HSE run on indium gallium zinc oxide (InGaZnO4) (P2/m), Tc-on-Ga substitution, Ga and Zn ordered in rows, charge +3, spin 1/2, about Cs symmetry, nucleus: Tc with 5 O at 1.76 to 2.11 Å, part of the defect and with the most spin (remark: transition-metal guests' couplings missed their lab check; the orbital term is left out, and may be large) finished: axial ⁹⁹Tc hyperfine coupling b (A∥ = a + 2b) = -127 MHz